We ran r²SCAN+rVV10 on tetragonal YbOBr (P4/nmm, #129) (remark: the magnetic order is undecided) and found that its net magnetic moment is 0.33 μB per atom.